First-principles data

amorphous SiO2 with 4.1 OH per nm², reaction O-H* + RuCpEt(CO)2 → O-RuEt(CO)2* + CpH (RuCpEt(CO)2 = dicarbonyl(cyclopentadienyl)(ethyl)ruthenium) at a full inhibitor layer of (dimethylamino)trimethylsilane (bound by SiMe3(NMe2) + H* → SiC3H9* + C2H7N; 2.8 per nm²), less one molecule per cell,, 1.45 nm² cell, gas at 10 Pa; transition-state theory on r²SCAN+rVV10 (remark: not checked against measurements; one patch of a glass that a learned potential made; the slab has a lower form; with estimated vibrations); kB T² d ln k/dT for the reaction from the adsorbed state at 250 °C 1.57 eV; log₁₀ of the Arrhenius prefactor for the surface reaction starting from the adsorbed state, in s⁻¹, at 250 °C 12.6; log10 of the first-order rate constant for reaction of the adsorbed species, in s⁻¹, at 250 °C -2.6; log10(k_rev/s⁻¹) at 250 °C 9.4; Ea for desorption of the gaseous product (Arrhenius, 250 °C) 0.90 eV; log10 of the prefactor of desorption of the gaseous product in s⁻¹ at 250 °C 16.6
gaseous WCp2H2; PBE0-D3(BJ); shortest centre–ligand W–C bond length 2.216 Å; maximum centre–ligand W–C bond distance 2.330 Å; W-H internuclear separation (center-ligand) 1.693 Å; IAO net atomic charge on the central tungsten atom 0.70 e; net Bader charge on the W center 1.53 e
polar orthorhombic (Pca2_1) ZrO₂, Gd on 6.25% of cation sites, Sc on 6.25% of cation sites, compensating O vacancies on 3.12% of O sites, stress-free, one quasi-random Zr28Gd2Sc2O62 cell; DFT (r2SCAN) (remark: not checked against measurements; a more distorted form of the stress-free polar phase is lower); mean optical dielectric constant 4.90
wurtzite gallium nitride, Br on the N site (Br_{N}); DFT (r2SCAN); bromine Bader net charge at a total defect charge of +2 -0.56 e
adsorbate-free (111) surface of CoSi₂ with Si/Co/Si as its top three atomic layers, Mg atom (bonded to 3 C, and to Co and Si of the surface) of intact adsorbed MgCp2, coverage 0.91 per nm²; r²SCAN ΔSCF on r²SCAN+rVV10 geometries (remark: not checked against measurements; partly dissociated, with a bond stretched by over 18%); core-level Mg 2p3/2 binding-energy shift (relative to Mg bonded to 10 C in gaseous MgCp2, after adding the adsorbate-free surface's work function) -0.82 eV; initial-state part of the Mg 2p3/2 shift (relative to Mg bonded to 10 C in gaseous MgCp2, after adding the adsorbate-free surface's work function) 1.77 eV; final-state (screening) part of the Mg 2p3/2 shift (relative to Mg bonded to 10 C in gaseous MgCp2, after adding the adsorbate-free surface's work function) -2.59 eV
Si0.5Ge0.5(100)-(2×1), with one H on each dimer atom, etch step (*Ge)2(*GeH)SiF + HF(g) → (*Ge)(*GeH)SiF2 + *GeH (HF breaking the Si-Ge back bond), at the Si that starts bonded to F at 1.61, Ge at 2.38, Ge at 2.39 and Ge at 2.45 Å, whose 2.39 Å bond breaks, 1.22 nm² cell; HSE06-D3(BJ)//r²SCAN+rVV10 with a ωB97M-V cluster correction (remark: r2SCAN+rVV10 missed its lab check on barriers; one random arrangement of the alloy); reaction barrier measured from the adsorbed initial state 1.66 eV; transition-state energy minus the sum of the isolated reactant energies 1.32 eV; activation energy of the reverse reaction 2.12 eV
diamond cubic silicon, P at an interstitial site (Pᵢ); r²SCAN with HSE06 band edges (remark: a lower state may be missing; a charge may not be stable); zero-phonon energy for hole capture at a centre of charge 0 0.70 eV; Franck-Condon shift dFC for capture of a hole by a center of charge 0 0.59 eV; mean phonon energy of the q → q + 1 hole-capture transition with q = 0 16 meV; HR factor S, lower limit (h⁺ capture, charge state 0) 36.3; classical barrier for nonradiative hole capture in charge state 0 0.00 eV
a-InGaZnO₄ (cooling rate 270 K/ps), O atom (bonded to 1 In, 2 Ga and 1 Zn; 3.88 Å from the defect) at an O vacancy (charge 0; the missing O was bonded to 2 In and 1 Ga; nearest metals In at 1.7 Å, In at 1.8 Å, Ga at 2.4 Å, Ga at 3.5 Å and In at 3.7 Å); DFT (r2SCAN) (remark: such values missed their lab check; a learned potential made the glass; includes a lasting rearrangement of the glass); ¹⁷O quadrupolar coupling constant C_Q -2.85 MHz; ηQ 0.19
SiClF3 adsorbed on Si-terminated MnP-type RhSi(011) (axes b < a < c); rev-vdW-DF2 (remark: this method missed its lab check); surface binding energy of the adsorbate, Eb (negative if bound) -0.30 eV; formation energy relative to HF(g), SiH₄(g), HCl(g) and H₂(g) -4.94 eV
stepped Rh(211) with one Rh atom at a depth of 0.7 Å replaced by P; BEEF-vdW on rescaled rev-vdW-DF2 geometries (remark: the same calculation in rev-vdW-DF2 missed its lab check on pure metals); ΔE_sub (P from PH₃(g) − 3/2 H₂(g), Rh to Rh(s)) -1.73 eV; ΔE_seg (this site minus the equivalent site at 4.5 Å depth) -1.49 eV
MoN/o-Hf₀.₅Zr₀.₅O₂/MoN stack in short circuit ((001)-oriented Pca2_1 film, N-terminated (0001) electrodes), 8 cation planes thick, ordered alloy, NiAs-type MoN strained to fit the film, abrupt single-domain model, polarization counted from cubic fluorite, at the interface that the polarization points away from; r²SCAN+rVV10 (remark: not checked against measurements; the electrode is strained by up to 8.1%; an electrode reconstructed; the film reconstructed here); Hf(film)–Mo(electrode) contacts per unit interface area 7.6 per nm²; min. contact length (film Hf to electrode Mo) 3.80 Å; interatomic distance averaged over Hf(film)···Mo(electrode) contacts 3.83 Å
low-k organosilicate glass (SiCOH) with a 1:1 CH3:Si ratio (Si₂₂C₂₂O₃₃H₆₆ supercell), one Xe atom, at one cell's lowest site, centred 1.34 Å from the nearest atom of the undisturbed glass, closest contact Xe to H 3.19 Å, at rest; r²SCAN+rVV10 (remark: the glass is a bond-switching model); guest harm. vib. freq. (highest, glass fixed) 60 cm⁻¹; 2nd highest harmonic frequency from the guest-only partial Hessian 50 cm⁻¹; 3rd largest harmonic wavenumber of the guest species with the host immobilized 40 cm⁻¹
wurtzite ZnO (P63mc), vacancy of Zn, net spin 1 μB at charge -1 and 0 μB at charge -2; DD-r²SCAN (remark: such values missed their lab check); photoluminescence linewidth at 0 K for recombination of a conduction-band electron with the defect in charge state -1 0.47 eV
amorphous In-Ga-Zn-O (In:Ga:Zn = 2:1:1), nearest metal to an H on metal at interstitial H (charge -1); LAK ΔSCF on r²SCAN geometries (remark: not checked against measurements; a learned potential made the glass; without the cell's charged background, about 0.2 eV higher per unit of positive charge; some sites include a lasting rearrangement of the glass; most sites probably have a lower form); mean shift in Ga 2p core-electron binding energy (ΔCEBE) across 7 sites where the atom is gallium, measured from that element's average in the defect-free film -0.04 eV; lowest Ga 2p binding energy shift among 7 Ga sites with respect to the Ga average in the defect-free film -0.33 eV; Ga 2p core-level binding energy shift relative to the Ga average in the defect-free film (maximum over 7 sites where the atom is Ga) 0.27 eV; mean Ga 2p binding-energy shift of the 3 sites coordinated by 3 O and 1 H, referenced to the mean for Ga in the defect-free film -0.06 eV; mean Ga 2p binding-energy shift of the 4 sites coordinated by 4 O and 1 H, referenced to the mean for Ga in the defect-free film -0.03 eV; mean shift in In 3d core-electron binding energy (ΔCEBE) across 10 sites where the atom is indium, measured from that element's average in the defect-free film -0.19 eV
the reaction cyclo[CH2CH2CH2CH2CH]* → cyclo[CH2CH2CH2CHCH]* + H* on Ni/Si-terminated NiSi(010) (axes b < a < c); harmonic transition-state theory on r²SCAN+rVV10//rev-vdW-DF2 (remark: the same calculation in rev-vdW-DF2 missed its lab check on barriers); log10(kf/s⁻¹) at 200 °C 2.8; log10(kf/s⁻¹) at 300 °C 4.6; log10(kf/s⁻¹) at 400 °C 5.9; log10(k_rev/s⁻¹) at 300 °C, per site at unit coverages -1.5
SiHCl3 adsorbed on 4H-SiC(0001), with one OH on each top Si atom, coverage 1.02 per nm², intact; r²SCAN+rVV10 (remark: an idealized termination); deformation energy of the substrate 0.00 eV; adsorbate deformation energy 0.00 eV; interaction energy between the deformed adsorbate and the deformed surface -0.37 eV; dispersion component of the adsorption energy from the nonlocal correlation functional -0.27 eV; zero-point energy change upon adsorption (ΔZPE) 0.01 eV; highest-frequency harmonic mode of the adsorbate 2300 cm⁻¹
clean (1̄11)-oriented monoclinic ZrO₂ surface, surface Zr atom (bonded to 6 O, and to Xe of the adsorbate; 1.2 Å below the adsorbate-free surface's top heavy atom) beside reacted XeF2 (split into Xe (on Zr) and 2 × F (on Zr)), coverage 0.75 per nm²; r²SCAN+rVV10 (remark: other products may be lower); shortest Zr-O bond distance 1.99 Å; length of the longest zirconium–oxygen bond 2.29 Å; length of the Zr-Xe bond to the adsorbed species 3.34 Å
reaction AlH₂(CF₃)(g) + e⁻ → AlH(CF₃)⁻(g) + H(g); r²SCAN-D4//ωB97X-D3(BJ) (remark: not checked against measurements); reaction threshold energy from thermochemistry at 0 K 1.72 eV
gallium arsenide (F4̄3m, cubic), Al replacing Ga at the coherent twin interface with (111) twin plane, a rotation twin, charge 0; r²SCAN (VASP); QTAIM charge of Al in the site adjacent to the fault plane 2.0 e; closest aluminum–arsenic contact at the position nearest the plane of the fault 2.455 Å; off-site shift Δr(Al) at the site closest to the fault 0.00 Å; QTAIM charge of Al at a site remote from the fault 2.0 e; smallest aluminum–arsenic separation well away from the fault 2.454 Å; off-center displacement of Al far from the fault 0.00 Å
an isolated pair of neutral B and Au atoms, lowest electronic state found, relative to the separate atoms; scalar-relativistic Hartree-Fock (remark: not checked against measurements); interaction energy at a separation of 0.2 Å 6265.5 eV; interaction energy at a separation of 0.25 Å 3860.2 eV; interaction energy at a separation of 0.3 Å 2539.1 eV; interaction energy at a separation of 0.35 Å 1724.6 eV; interaction energy at a separation of 0.4 Å 1202.1 eV; interaction energy at a separation of 0.45 Å 861.6 eV
parallel-oriented MoSe₂ bilayer during a lateral shift of its top layer from AbA BcB to AbA CaC stacking, under a vertical pressure of 8 GPa, sites lettered from the bottom, anions in capitals; HSE06-D3(BJ) on r²SCAN+rVV10 geometries (remark: not checked against measurements); change in the electrostatic potential discontinuity, top-side minus bottom-side vacuum 253.0 mV; switchable 2D polarization (half the absolute change in out-of-plane dipole moment per unit area) 1.120 pC/m
O vacancy with added Cl near the amorphous Al₂O₃/amorphous InGa₃Zn₂O₈ interface, 0.7 Å into the amorphous Al2O3 from interface 1; hybrid DFT (HSE06) (remark: one site in one model); net spin moment, q = +1 0.00 Bohr magnetons; closest-neighbor bond length of the Cl atom, to Al, charge state +1 2.192 Å; IAO charge of the Cl atom, charge state +1 -0.09 e
AlF₃ in the amorphous phase, reaction Al* + 3 F* + HCOOH(g) → Al vacancy + AlF2(HCOO)(g) + HF(g) at a top Al atom (originally bonded to 5 F), 1.39 nm² cell; rev-vdW-DF2//r²SCAN+rVV10 (remark: r2SCAN+rVV10 missed its lab check on which materials etch; one site of one small amorphous model); ΔE_overall per atom removed 3.43 eV
an N vacancy near the interface of SiO2 on Si3N4, 3.6 Å into the amorphous Si3N4 from interface 2, at a site bonded to 3 Si; hybrid DFT (HSE06) (remark: one site in one model; shallow levels aren't counted); stable charge state at the VBM of amorphous Si₃N₄ 1 e; q(EF = E_CBM), a-Si₃N₄ -2 e
the reaction H2* + Cl* → HCl* + H* on Al-terminated Al3Ti(110); optB88-vdW//rev-vdW-DF2 (remark: the same calculation in rev-vdW-DF2 missed its lab check; DFT didn't follow the whole path); E_act vs. separately adsorbed reactants 1.38 eV
C on B's site beside a vacancy of N in free-standing monolayer h-BN; r²SCAN+rVV10 + spin-orbit coupling (remark: the conduction band edge is a weakly bound state; an unsure charge correction; such values missed their lab check); E_CBM - E(−1/−2) -0.42 eV
amorphous TiO₂ with 4.1×10¹⁴ OH/cm², reaction aniline → aniline* (which only swaps a proton with the surface), 1.46 nm² cell; r²SCAN+rVV10 (remark: not checked against measurements; one patch of a glass that a learned potential made; other bonds change too; the step only swaps a proton, and leaves the molecule whole); reaction energy to the adsorbed products, relative to the separated reactants -1.22 eV
polar Pca2₁ HfO₂ with cation-site fractions of 6.25% Al and 6.25% Nb, (001) film at 0% biaxial strain, one quasi-random Hf28Al2Nb2O64 cell, single domain, axis 1 the long one and 3 along the polarization as counted from fluorite; DFT (LDA) (remark: not checked against measurements); elastic stiffness constant C44 90 GPa; elastic stiffness constant C55 89 GPa; elastic stiffness constant C66 128 GPa
NiPd₂Te₂ (Ibam, orthorhombic), r2SCAN structure, axes c < a < b; DFT (r2SCAN); ballistic conductance per unit area across the (001) plane 0.419 ×10¹⁵ S/m²; ballistic conductance per unit area across the (100) plane 0.415 ×10¹⁵ S/m²; ballistic conductance per unit area across the (010) plane 0.432 ×10¹⁵ S/m²; ballistic conductance per unit area across the (110) plane 0.438 ×10¹⁵ S/m²; ballistic conductance per unit area across the (101) plane 0.417 ×10¹⁵ S/m²; ballistic conductance per unit area across the (011) plane 0.426 ×10¹⁵ S/m²
C in place of one Al atom 2.7 Å below the Al-terminated γ-TiAl(110) surface, indices of the four-atom cell, C relaxes off the site; rev-vdW-DF2 (remark: metastable, as a structure with a displaced host atom lies over 1 eV lower); signed vertical distance of C above the clean slab's top atoms -2.68 Å; Δr(C) relative to the lattice site 2.01 Å; distance from the carbon atom to its nearest titanium neighbor 2.04 Å; distance from the carbon atom to its nearest aluminum neighbor 2.08 Å; Bader charge on C -2.03 e; Δr_max (host atoms) 0.14 Å
a (001) superlattice of rutile TiO2 and SnO2, 7 and 1 cation planes in turn, stress-free, space group Pmna, the ideal rutile cell's axes a ≤ b, single domain at 0 K and fixed strain; r²SCAN+rVV10 with PBEsol's Born charges and ε∞ (remark: this method missed its lab check; undoped rutile TiO2 comes out much too soft); out-of-plane εr between E = ±1 MV/cm 178; P(1 MV/cm) − P(0) normal to the layers 15.66 μC/cm2; energy stored per unit volume at 1 MV/cm along the layer normal 7.26 J/cm³
amorphous In-Ga-Zn oxide (In:Ga:Zn = 2:2:1), O atom (bonded to 2 In and 1 Ga at 1.80 to 2.15 Å), defect-free, quenched sample 6; LAK on r²SCAN geometries (remark: such values missed their lab check; a learned potential made the glass); ¹⁷O quadrupolar coupling constant C_Q 4.84 MHz